Computed values

* amorphous Pd78Cu6Si16 with one palladium atom removed, averaged over the different sites: RPBE on r2SCAN geometries (remark: not checked against measurements; a learned potential made the glass; sites were chosen for an easy hop of the host's atom) energy of formation with respect to bulk Pd 0.97 eV
* hydrolytic cleavage of the silicon–carbon bond in Si(CH2SiH3)2(OH)-CH2SiH3 (a molecular model for SiC or SiCO) by H3O⁺ in aqueous acid, dissociative route in 1 M etchant with 3 extra explicit solvent waters: ωB97M-V/SMD//B3LYP-D4 (remark: this method missed its lab check; probably too high, as the hydronium must stay beside the bond) reactant complex (RC) electronic energy relative to infinitely separated reactants -39.7 kJ/mol, electronic energy of the first transition state relative to the separated reactants (H transfer) 94.4 kJ/mol, electronic energy of the first intermediate relative to the separated reactants (with the bond whole) 71.2 kJ/mol, E_elec(TS2, Si–C breaking and H transfer) − E_elec(separated reactants) 80.7 kJ/mol, electronic energy of the second intermediate relative to the separated reactants (with the bond broken and nothing in its place) 64.5 kJ/mol, ΔEel of the H-transfer transition state TS3 vs. separated reactants 64.1 kJ/mol
* reaction Ti(N(CH3)2)4* → Ti(N(CH3)2)3* + N(CH3)2* on Si-terminated C54-TiSi2(111) precovered with 8.8 Si per nm², supercell area of 1.82 nm²: harmonic transition-state theory on RPBE//rev-vdW-DF2 (remark: the barrier may be far too high, as the path may not begin at the reactant's lowest pose; the search may have missed a lower arrangement of the layer; DFT didn't follow the whole path) base-10 logarithm of the reactive sticking coefficient at 300 °C -15.2
* the gas-phase ion-pair formation e⁻ + MoO2Cl(OiPr) → MoO2Cl⁻ + OiPr⁺ (rearranged) + e⁻: ωB97M-V//ωB97X-D3(BJ) (remark: not checked against measurements; a ground state's spin is unsure) thermochemical onset at 0 K 7.19 eV
* 4H-SiC (P63mc), Be on C's site, on the quasi-cubic site of C, net spin 2 μB at charge +2 and 3 μB at charge +1, in a metastable form at charge +2: DD-r2SCAN (remark: it has rearranged away from the named sites; one charge is never the lowest (negative U); such values missed their lab check) Franck–Condon shift dFC in charge state +2, from the geometry of charge state +1 1.02 eV, Franck–Condon shift dFC in charge state +1, from the geometry of charge state +2 1.20 eV
* gas-phase oxidative addition Rh(EtCp) + NH3 → RhH(EtCp)(NH2): ωB97X-D3(BJ) ΔS‡(298 K, 1 bar) from separated reactants on the triplet surface -148.7 J/(mol K), ZPE correction to ΔH‡ (triplet surface, relative to separated reactants) -5.7 kJ/mol
* a-InZnO (In:Zn = 2:1), O atom (bonded to 4 In; 3.02 Å from the defect) at an O vacancy holding two H (charge 0; as two H on metals; the missing O was bonded to 2 In and 2 Zn; nearest metals In at 2.1 Å, Zn at 2.2 Å, Zn at 2.3 Å, In at 2.3 Å and Zn at 3.3 Å): r2SCAN meta-GGA (remark: such values missed their lab check; a learned potential made the glass) ¹⁷O quadrupole coupling constant (C_Q) -2.31 MHz, EFG tensor asymmetry 0.74
* amorphous oxide with a metal composition of In:Ga:Zn = 5:1:6, Zn atom (bonded to 4 O; 3.70 Å from the defect) at an O vacancy (charge +2; the missing O was bonded to 2 In and 2 Zn; nearest metals Zn at 2.0 Å, Zn at 2.4 Å, In at 2.4 Å, In at 2.7 Å and Zn at 3.0 Å): LAK on r2SCAN geometries (remark: such values missed their lab check; a learned potential made the glass) zinc-67 quadrupolar coupling C_Q 22.0 MHz
* the gas-phase dissociation pyridazine → C4H3N2 (SMILES [c]1ccnnc1) + H: CCSD(T)//ωB97X-D3(BJ) (remark: not checked against measurements) bond dissociation energy at 0 K 4.75 eV
* amorphous oxide with a metal composition of In:Ga:Zn = 3:1:2, O atom (neighbours Ga at 1.83 Å (which has 4 O), Ga at 2.02 Å (4 O), Zn at 2.12 Å (4 O), In at 2.14 Å (5 O); 1.69 Å from the defect) at an O vacancy (charge +2; the missing O was bonded to 1 In, 1 Ga and 2 Zn; nearest metals Ga at 1.9 Å, In at 2.4 Å, Zn at 2.4 Å, Zn at 2.9 Å and Zn at 3.0 Å): r2SCAN meta-GGA (remark: such values missed their lab check; a learned potential made the glass; includes a lasting rearrangement of the glass; the sign means little, as η is near 1) ¹⁷O quadrupole coupling constant (C_Q) -2.66 MHz, EFG tensor asymmetry 0.84
* bare amorphous InGaZnO4 substrate, C atom (in C6H15InN; bonded to 2 H and 2 C) of reacted (3-dimethylaminopropyl)dimethylindium (split into C6H15InN (on O) and CH3 (on In)), surface coverage 0.86 nm⁻²: r2SCAN ΔSCF on r2SCAN+rVV10 geometries (remark: its lab check passed, but had no case like this; one small patch, and a learned potential made the glass; other products may be lower) C 1s BE (vs. E_vac of the adsorbate-free surface, one-point calibration to experiment) 290.81 eV
* the reaction CCN* → CN* + C* on Al/Ir-terminated IrAl(110): RPBE//rev-vdW-DF2 (remark: not checked against measurements) surface reaction energy ΔE, each adsorbate in its own cell 0.32 eV
* perovskite SrTiO3 with 5 Hf for Ti in 8 formula units, one quasi-random cell, stress-free, space group P1, pseudocubic axes a ≤ b ≤ c: DFT-LDA (remark: not checked against measurements; omits the quantum motion that keeps real SrTiO3 non-polar; includes local shifts around the defects) average polar shift of Ti in the a direction 0.071 Å, average Ti polar off-centering along b 0.067 Å, mean Ti polar displacement along the c axis 0.003 Å
* bare monoclinic ZrO2(-111), ordered monolayer of the carboxylic acid C7H6O2 (R-COOH → RCOO* + H*, R = phenyl, H* on a surface anion), 4.51 molecules per nm², 2 per cell: BEEF-vdW on rev-vdW-DF2 geometries (remark: this kind of calculation missed its lab check; such changes were mostly too negative) work function change upon coating (vacuum level shift, no band bending) -1.73 eV
* zincblende GeSi (F-43m, cubic), zinc in an interstitial position (Zn_i): HSE06 hybrid DFT (remark: a lower state may be missing; this method missed its lab check) transition level ε(+/0) measured from the VBM 0.55 eV, transition level ε(+/0) measured down from the CBM 0.55 eV
* bare (-111) surface of monoclinic HfO2, C atom (in C5H7O2; bonded to H and 2 C) of reacted acetylacetone (enol) (split into C5H7O2 (on Hf) and H (on O)), surface coverage 0.76 nm⁻²: HSE06 ΔSCF on r2SCAN+rVV10 geometries (remark: not checked against measurements; other products may be lower) shift in carbon 1s binding energy from that of carbon bonded to hydrogen and 2 carbon atoms in acetylacetone vapour -0.60 eV
* Al3Ni2 (P-3m1, trigonal), site-exchange disorder, S_LRO = 0.75, versus 1 for the ordered crystal and 0 for random site occupancy, static ions, orientational average: r2SCAN + Kubo-Greenwood on PBEsol geometries (remark: not checked against measurements) residual (zero-temperature) resistivity 72.5 uOhm cm
* rhodium monohydride (RhH) (Fm-3m, cubic): optB88-vdW//rev-vdW-DF2 (remark: not checked against measurements) ΔGf(200 °C) from Rh(s) and H2(g, 1 bar), harmonic approximation 0.192 eV per atom, ΔGf(300 °C) from Rh(s) and H2(g, 1 bar), harmonic approximation 0.215 eV per atom, ΔGf(400 °C) from Rh(s) and H2(g, 1 bar), harmonic approximation 0.237 eV per atom
* bond scission in SiH2Cl2* yielding SiH2Cl* + Cl* on Si-terminated HfSi(210) (axes chosen so that b < c < a): optB88-vdW//rev-vdW-DF2 (remark: not checked against measurements) surface reaction energy ΔE, each adsorbate in its own cell -0.59 eV
* dissociation step *Si(CH3)2(CHCH2) → *Si(CH3)2 + *CH2CH on the Al-terminated (001) facet of theta-phase CuAl2: RPBE//rev-vdW-DF2 (remark: not checked against measurements) surface reaction energy ΔE, each adsorbate in its own cell -0.34 eV
* NH2 adsorbed on the clean Pt(111) surface, associative (non-dissociative) adsorption at 0.94 nm⁻²: vdW-DF2 (remark: the same calculation in r2SCAN+rVV10 missed its lab check) adsorption energy (negative if bound) -2.24 eV
* amorphous SiBCN with 8 at.% H (Si28B24N54C8H10 model), reaction B-N + NH3 → B-NH2 + H-N of one molecule with one B-N bond, attack on B bonded to 2 N and 1 C at one representative 1.44 Å bond, displacing N bonded to 2 B and 1 Si at 98° and 129° to the breaking bond: transition-state theory on r2SCAN+rVV10 (remark: not checked against measurements; the glass is a bond-switching model; this glass's gap and easiest reactions may be those of defects; may be several orders of magnitude too high; the attacked bond doesn't fully break; no tunnelling or back reaction) common logarithm of the rate constant in s⁻¹ at T = 25 °C, given a molecule neighboring the bond -5.8, log10 of the reaction rate per bond in s⁻¹ at 25 °C, in equilibrium with the gas at 1 bar -11.0
* silicon (Si), carbon–hydrogen complex (C_Si–H_i), charge state 0, C_3v symmetry: RPBE at r2SCAN's lattice C-H bond distance at the defect in the 64-site cell with one k-point 1.128 Å
* Si-O bond cleavage in Si(OH)3-OH by HCl in aqueous solution, explicit solvation by 3 extra waters, 1 molar etchant in preassociated form, associative channel: LC-ωPBE-D3(BJ)/SMD//B3LYP-D4 (remark: this method missed its lab check; the change with temperature is unreliable) common logarithm of the transition-state theory (TST) rate per bond per second with 1 molar pre-associated etchant at 80 °C 0.3
* Pbcn-HfO2 containing 6.25 at.% Sc (cation basis) and 3.12 at.% F (anion basis), zero external stress, random alloy modelled by one Hf30Sc2O62F2 SQS: DFT (PBEsol) (remark: not checked against measurements) shortest lattice parameter of the pseudocubic cell 4.904 Å, intermediate edge length of the pseudocubic cell 5.204 Å, longest edge of the pseudocubic cell 5.715 Å
* the reaction SiCl2I* → SiCl2* + I* on Si-terminated tetragonal WSi2(112): rev-vdW-DF2 (remark: not checked against measurements) surface reaction energy ΔE, each adsorbate in its own cell -0.47 eV
* α-quartz SiO2(0001) with 9.7 geminal silanols per nm², ordered monolayer of the silanetriol C10H7F17O3Si (O-H* + R-Si(OH)3 → O-Si(OH)2R* + H2O, R = 1H,1H,2H,2H-perfluorodecyl), 3.25 molecules per nm², 2 per cell: BEEF-vdW on rev-vdW-DF2 geometries (remark: not checked against measurements; the silanes aren't cross-linked) SAM formation energy per molecule vs the unfunctionalized surface and gas-phase precursor (negative if exothermic) -0.76 eV
* the reaction HCN* → CN* + H* on Si-terminated TaSi2(10-12): RPBE//rev-vdW-DF2 (remark: the surface itself rearranges) activation energy from the adsorbed reactant 1.10 eV, energy of the activated complex relative to the reactant in the gas phase -0.15 eV
* gas-phase DI channel e⁻ + CuCl(PH3) → 2e⁻ + Cu(PH3)⁺ + Cl: CCSD(T)//ωB97X-D3(BJ) (remark: not checked against measurements) thermochemical onset at 0 K 10.90 eV
* Σ13 (320)[001] symmetric tilt grain boundary in diamond-cubic Ge: HSE06 hybrid DFT (remark: not checked against measurements) γGB 0.536 J m-2
* the reaction AlH(CH3)Br* → Al(CH3)Br* + H* on Al-terminated Al3Ti(110): harmonic transition-state theory on rev-vdW-DF2 (remark: this method missed its lab check on barriers) log10 of the forward rate coefficient in s⁻¹ at 200 °C 11.8, log10 of the forward rate coefficient in s⁻¹ at 300 °C 12.0, log10 of the forward rate coefficient in s⁻¹ at 400 °C 12.2, log10 of the reverse reaction rate per site in s⁻¹ at unit coverages and 300 °C 11.8, base-10 logarithm of the reactive sticking coefficient at 300 °C 0.0
* Sr-doped polar orthorhombic Hf0.75Zr0.25O2 (Pca2₁) with Sr on 6.25% of cation sites and charge-compensating vacancies on 3.12% of O sites, zero external stress, random alloy modelled by one Hf23Zr7Sr2O62 SQS: r2SCAN+rVV10 mass density 9.076 g cm⁻³, effective polar phonon frequency 299 cm⁻¹